DFT (r2SCAN) gives orthorhombic AuCuSb2 (gold copper antimonide) (#38) a total EPC strength λ of 0.385 and an electronic mean free path ℓ at 300 K of 11.59 nm.